Computed values

Crystal, Symmetry, Method, Result
MgSn3, Pm-3m, GGA-PBE, cell volume per atom 26.2 Å3/atom
C₂FeN₂, P3̄1m, r2SCAN+rVV10, cell volume per atom 12.6 Å3/atom
intermetallic Ca₃MgPb₂, I4̄2d, HSE, calculated direct gap Eg^dir 1.07 eV
La2CuFeO6, P21/c, r²SCAN, calculated direct gap Eg^dir 0.34 eV
tantalum vanadium carbide (TaVC₂), I4₁/amd, r²SCAN, cell volume per atom 10.2 Å3/atom
TlSe-type InKS₂, -, r2SCAN+rVV10, heat of formation -1.15 eV/atom
yttrium silver oxide (YAgO₂), R3̄m, r²SCAN, mass per unit volume 5.76 g cm⁻³; formation energy ΔEcp relative to the most competing phases -6 meV atom⁻¹; cohesive energy (E_coh) 5.64 eV/atom
InNZr₂ MAX phase, -, GGA-PBE, heat of formation -1.09 eV/atom
Ca2TiSnO6, R3, r²SCAN, calculated bandgap 3.73 eV
tantalum niobium bromide (Ta₂NbBr₇), I4/mmm, "PBEsol, harmonic", "PBEsol frequency of the lowest zone-center optical mode (imaginary given as negative) 35 cm⁻¹; PBEsol maximum zone-center phonon frequency without the nonanalytic term 283 cm⁻¹; lowest phonon frequency at cell-doubling q-points (PBEsol, negative if imaginary) -17 cm⁻¹; PBEsol frequency of the most unstable phonon mode (negative, or 0 if no mode is unstable) -17 cm⁻¹; highest phonon frequency calculated with PBEsol 286 cm⁻¹"
sodium tungsten technetium oxide (Na₂WTcO₆), P2₁/c, r2SCAN+U, cell volume per atom 11.3 Å3/atom
K2TlAg3S3, Cmcm, r2SCAN+rVV10, net spin moment 0.00 μ_B/atom